## ordered Hf$_{0.5}$Zr$_{0.5}$O$_{2}$ in Pc, N interstitial (N$_{\mathrm{i}}$), spin-polarized, total moment 1 μB at charge state +4 and 0 μB at charge state +3, not the lowest-energy structure but a metastable one at charge state +4
HSE06 hybrid DFT results
remark: one charge is never the lowest (negative U); the host also self-traps holes; such energies were too low in their lab check
vertical photoionization energy (hole release from charge +4): 1.43 eV

## zinc telluride in F-43m, Cl dopant on a Te site (Cl$_{\mathrm{Te}}$), overall spin moment 1 μB when the defect charge is 0, 0 μB when it is -1
r2SCAN meta-GGA results
remark: one charge is never the lowest (negative U); such energies were too low in their lab check
vertical photoionization energy (electron release from charge -1): 1.37 eV
vertical emission energy if radiative (hole capture at charge -1): 0.43 eV

## MgO in Fm-3m, Hf on Mg's site, net spin 1 μB at charge +1 and 2 μB at charge 0
HSE06 hybrid DFT results
remark: such energies were too low in their lab check
vertical photoionization energy (electron release from charge 0): 1.44 eV
vertical emission energy if radiative (hole capture at charge 0): 5.10 eV

## rutile (titanium dioxide), Pt dopant on a Ti site (Pt$_{\mathrm{Ti}}$), overall spin moment 2 μB when the defect charge is +2, 1 μB when it is +1
DD-r2SCAN results
remark: the spin is unsure; depends on the cell's size; the host also self-traps holes; such values missed their lab check
vertical photoionization energy (hole release from charge +2): 1.50 eV

## monoclinic hafnium oxide, O vacancy adjacent to a W dopant on a Hf site (V$_{\mathrm{O}}$–W$_{\mathrm{Hf}}$), 3-coordinate O site, mean O–Hf bond length 2.08 Å, spin-only moments 3 μB (charge -1) and 2 μB (charge -2)
HISS results
remark: the spin is unsure; such values missed their lab check
vertical photoionization energy (electron release from charge -2): 1.96 eV

## diamond cubic Si in Fd-3m, Sn on Si's site next to interstitial N, net spin 1 μB at charge 0 and 0 μB at charge -1, in a metastable form at charge 0
DD-r2SCAN results
remark: such values missed their lab check
vertical photoionization energy (electron release from charge -1): 0.35 eV
vertical emission energy if radiative (hole capture at charge -1): 0.80 eV

## alpha-quartz silica, Zr dopant on a Si site adjacent to a Ge dopant on a Si site (Zr$_{\mathrm{Si}}$–Ge$_{\mathrm{Si}}$), overall spin moment 0 μB when the defect charge is 0, 1 μB when it is -1
DD-r2SCAN results
remark: the same atoms are lower as another defect; the pair isn't bound at some charges; such values missed their lab check
vertical photoionization energy (electron release from charge -1): 5.35 eV
vertical emission energy if radiative (hole capture at charge -1): 5.23 eV

## alpha-alumina, H interstitial adjacent to a Ga dopant on an Al site (H$_{\mathrm{i}}$–Ga$_{\mathrm{Al}}$), overall spin moment 0 μB when the defect charge is -1, 1 μB when it is -2
DD-r2SCAN results
remark: such values missed their lab check
vertical photoionization energy (electron release from charge -2): 3.01 eV
vertical emission energy if radiative (hole capture at charge -2): 7.14 eV

## BN in F-43m, N on B's site, net spin 1 μB at charge -1 and 0 μB at charge -2, in a metastable form at charge -1
r2SCAN meta-GGA results
remark: such energies were too low in their lab check
vertical photoionization energy (electron release from charge -2): 1.44 eV
vertical emission energy if radiative (hole capture at charge -2): 3.55 eV

## 2H-aluminum nitride, H interstitial adjacent to a B dopant on an Al site (H$_{\mathrm{i}}$–B$_{\mathrm{Al}}$), spin-polarized, total moment 1 μB at charge state 0 and 0 μB at charge state -1, not the lowest-energy structure but a metastable one at charge state -1
HSE06 hybrid DFT results
remark: one charge is never the lowest (negative U); such energies were too low in their lab check
vertical photoionization energy (electron release from charge -1): 2.06 eV
vertical emission energy if radiative (hole capture at charge -1): 3.53 eV